2D SiGeSeTe sheet with the SnS prototype structure, Si and Se on the upper face and Ge and Te on the lower face, displacement switched to the zigzag direction, polar lattice kept; LDA (remark: not checked against measurements; the gap closes away from the polar form, so it's sensitive to the k-mesh; the gap closes, so it's sensitive to the k-mesh); energy relative to the polar form 67.89 meV per 4-atom cell